[B2GP-PLYP-D3(BJ)//ωB97X-D3(BJ)] the gas-phase ion-pair formation e⁻ + TeMe(NHMe) → TeMe⁻ + NHMe⁺ (rearranged) + e⁻ (remark: not checked against measurements): thermochemical threshold at 0 K = 6.28 eV
[r²SCAN-D4//ωB97X-D3(BJ)] electron-impact ion-pair formation from gas-phase InHBr giving InBr⁺ and H⁻ (remark: not checked against measurements): thermochemical threshold at 0 K = 9.43 eV
[PBE0-D3(BJ)//ωB97X-D3(BJ)] gas-phase dissociative ionization e⁻ + SiH3(dmae) → SiH2(dmae)⁺ + H + 2 e⁻, dmae: 2-dimethylaminoethoxo (remark: not checked against measurements): thermochemical threshold at 0 K = 8.13 eV
[PBE0-D3(BJ)//ωB97X-D3(BJ)] gas-phase dissociative electron attachment e⁻ + TaCl4(OPh) → TaCl3(OPh) + Cl⁻ (remark: not checked against measurements): thermochemical threshold at 0 K = 0.39 eV
[ωB97M-V//ωB97X-D3(BJ)] gas-phase ion-pair formation e⁻ + ZnMe(CH2tBu) → Zn(CH2tBu)⁺ + CH3⁻ + e⁻ (remark: not checked against measurements): thermochemical threshold at 0 K = 9.82 eV
[r²SCAN-D4//ωB97X-D3(BJ)] gas-phase dissociative electron attachment e⁻ + ScEtCl2 → ScEtCl + Cl⁻ (remark: not checked against measurements): thermochemical threshold at 0 K = 1.85 eV
[PBE0-D3(BJ)//ωB97X-D3(BJ)] gas-phase dissociative ionization e⁻ + Hf(NMe2)3 → Hf(NMe2)2⁺ + NMe2 + 2 e⁻ (remark: not checked against measurements): thermochemical threshold at 0 K = 9.36 eV
[r²SCAN-D4//ωB97X-D3(BJ)] gas-phase dissociative ionization e⁻ + BCl(NMe2) → BCl + NMe2⁺ + 2 e⁻ (remark: not checked against measurements; a ground state's spin is unsure; the ion is taken intact, though it has a lower isomer): thermochemical threshold at 0 K = 12.47 eV
[ωB97M-V//ωB97X-D3(BJ)] reaction VO2F(g) + e⁻ → VO2(g) + F⁻(g) (remark: not checked against measurements; unsure, as CCSD(T) disagrees): thermochemical threshold at 0 K = 2.19 eV
[PBE0-D3(BJ)//ωB97X-D3(BJ)] CHCCC⁺ + H + 2e⁻ channel in electron ionization of gaseous C4H2, parent molecule: butadiyne: thermochemical threshold at 0 K = 15.40 eV
[PBE0-D3(BJ)//ωB97X-D3(BJ)] EI fragmentation InH3(OH2) + e⁻ → [H2O]⁺ + InH3 + 2e⁻ (gas phase) (remark: not checked against measurements): thermochemical threshold at 0 K = 12.81 eV
[ωB97M-V//ωB97X-D3(BJ)] GeI⁺ + O + 2e⁻ channel in electron ionization of gaseous GeOI (remark: not checked against measurements): thermochemical threshold at 0 K = 11.25 eV